Formula  System  Functional  Remark  Binding energy offset of the zinc 2p3/2 photoemission peak from the substrate's own peak [eV]
hydroxylated w-ZnO(0001) with a bridging OH coverage of 5.6 nm⁻²  surface Zn atom (bonded to 3 O, and to Cl of the adsorbate; 1.3 Å below the adsorbate-free surface's top heavy atom) beside reacted SiH2Cl2 (split into ClH2Si (on O) and Cl (on Zn)), coverage 0.92 per nm²  PBEsol ΔSCF on r²SCAN+rVV10 geometries  its lab check passed, but had no case like this; the slab has an unscreened polarization field; the slab's own field lowers the top's lines by roughly 0.2 eV against the substrate's; other products may be lower  0.29